According to r²SCAN+rVV10 shifted to the HSE06 gap, orthorhombic intermetallic CsNaPtBi2 (space group Cmcm) has a refractive index at 589 nm (along a) of 3.21, a refractive index at 589 nm (along b) of 3.53 and a refractive index at 589 nm (along c) of 3.72.